{"formula": "wurtzite AlN", "sg": "P63mc", "case": "Co on Al's site, charge +1, spin 5/2, about C3v symmetry, nucleus: Co with 4 N at 1.90 Å, part of the defect and with the most spin", "xc": "PBEsol on HSE06 geometries", "remark": "not checked against measurements", "CQ(⁵⁹Co) [MHz]": 10.2}
{"formula": "rutile TiO2", "sg": "P42/mnm", "case": "Co on Ti's site, charge +1, spin 1, about C1 symmetry, nucleus: Co with 6 O at 1.81 to 1.92 Å, part of the defect, 1.81 Å from the atom with the most spin", "xc": "HSE06", "remark": "not checked against measurements; this charge is never the stable one", "CQ(⁵⁹Co) [MHz]": -45.6, "η_EFG": 0.77}
{"formula": "zinc blende Si0.5Ge0.5", "case": "Co interstitial, an ordered alloy, charge 0, spin 3/2, about Td symmetry, nucleus: Co with 4 Si at 2.44 to 2.45 Å and 6 Ge at 2.80 to 2.81 Å, part of the defect and with the most spin", "xc": "PBEsol on HSE06 geometries", "remark": "not checked against measurements; not a gapped ground state in this method", "CQ(⁵⁹Co) [MHz]": 0.00}